First-principles data

We ran DD-PBE0 on HSE06 geometries on Pt at the Si position (PtSi) in α-quartz SiO2 (charge 0, spin 1, about C2 symmetry, nucleus: Pt with 4 O at 1.87 to 1.89 Å, part of the defect and with the most spin) (remark: transition-metal guests' couplings missed their lab check; the orbital term is left out, and may be large) and found that its axial hyperfine parameter b for platinum-195 (defined by A∥ = a + 2b) is 70.1 MHz.

When N on Si's site next to Pt on Si's site in diamond cubic Si (space group Fd-3m) (charge 0, spin 1/2, about C1 symmetry, nucleus: Pt with 3 Si at 2.33 to 2.37 Å and 1 N at 2.48 Å, part of the defect and with the most spin) is calculated with PBEsol on HSE06 geometries (remark: transition-metal guests' couplings missed their lab check; this charge is never the stable one; the orbital term is left out, and may be large), the axial hyperfine parameter b for platinum-195 (defined by A∥ = a + 2b) is 200 MHz.